DFT results

| Formula | Symmetry | Method | Remark | Effective mass of electrons [m_0] |
|---|---|---|---|---|
| Y$_2$AlInN$_4$ | I$\bar{4}$m2 | PBE | doubtful | 0.41 |